At the DFT (r2SCAN) level, antiperovskite IrMn3N (No. 221) shows a density of 10.15 g/cc, an energy relative to competing phases of -1 meV/atom, a cohesive energy (E_coh) of 4.83 eV/atom and an electronic density of states at the Fermi level N(EF) of 0.31 per eV per atom. At the r²SCAN+rVV10 level, Bi4Cd3MgBa2 (No. 115) shows a density of 7.63 g/cc, an energy relative to competing phases of 15 meV/atom, a cohesive energy (E_coh) of 2.64 eV/atom and an electronic density of states at the Fermi level N(EF) of 0.037 per eV per atom. According to r²SCAN+rVV10, MnK4O3I2 (No. 12) has a density of 3.11 g/cc, an energy relative to competing phases of 30 meV/atom and a cohesive energy (E_coh) of 3.70 eV/atom. At the DFT (PBE) level, CaIr2Si2 (I4/mmm) shows a density of 9.43 g/cc, an energy relative to competing phases of -109 meV/atom, a cohesive energy (E_coh) of 6.07 eV/atom and an electronic density of states at the Fermi level N(EF) of 0.28 per eV per atom. At the DFT (r2SCAN) level, LuAuTe2 (P3m1) shows a density of 8.65 g/cc, an energy relative to competing phases of 130 meV/atom and a cohesive energy (E_coh) of 3.95 eV/atom. At the DFT (PBE) level, ZrTa6Nb2S (P4/nmm) (no spin) shows a density of 12.53 g/cc, a cohesive energy (E_coh) of 7.49 eV/atom and an electronic density of states at the Fermi level N(EF) of 1.17 per eV per atom. According to DFT (r2SCAN), Ti2MnFe (Fm-3m) has a density of 6.09 g/cc, a cohesive energy (E_coh) of 4.47 eV/atom and an electronic density of states at the Fermi level N(EF) of 1.01 per eV per atom. According to DFT (r2SCAN), ZrBaN2 (No. 129) has a density of 5.83 g/cc, an energy relative to competing phases of -136 meV/atom and a cohesive energy (E_coh) of 5.86 eV/atom.